Simulation summary

When AlNi18O38 (#147) is calculated with r2SCAN, the ΔE_f is -0.95 eV per atom.
We ran r2SCAN on Ga2Ge3N4 (#1) and found that its ΔE_f is -0.05 eV per atom.
When ZrCr2O4 (#88) is calculated with r2SCAN, the elastic shear modulus is 84 GPa and the Young's modulus E is 223 GPa.
We ran r2SCAN on Ca2CuO3 (Immm) and found that its elastic shear modulus is 71 GPa and its Young's modulus E is 179 GPa.